Q: What does DFT-PBEsol give for B2 ruthenium monosilicide?
A: The net magnetic moment μ is 0.00 μB per atom.

Q: What does DFT-r2SCAN give for Co<sub>4</sub>LaB (P6/mmm)?
A: The net magnetic moment μ is 0.71 μB per atom.
In experiments on Co4LaB (P6/mmm), the saturation moment per atom is 0.533 μB (CeCo4B type).